Task: estimate the PBEsol result for the (110) surface of Sc8PdCu2 [C2/m] (4.5 Å film).
Answer: density of states within about 0.2 eV of the Fermi level 1.773 states/eV per atom